Calculated properties

According to r2SCAN+rVV10, a free-standing (011) slab of nonpolar orthorhombic (Pbcn) Hf₀.₅Zr₀.₅O₂ with 8 cation layers (indexed on a 4.9 × 5.7 × 5.2 Å cell, Hf and Zr in alternate planes, with 2 H2O taken up on each face per 38 Å² cell) (remark: not checked against measurements; it may have no barrier to the lower form; sensitive to the arrangement of H; only metastable) has a ⟨d(OH–cation)⟩ for OH shared by 2 cations (lower-vacuum-level surface) of 2.13 angstrom and an average net Bader charge of OH with 2 cation neighbors at the lower-vacuum-level surface of -0.68 e.